{"formula": "Cu3Ir3S8", "sg": "R-3m, #166", "case": "(01-15) surface plane", "xc": "DFT-r2SCAN", "surface energy [J m⁻²]": 0.72}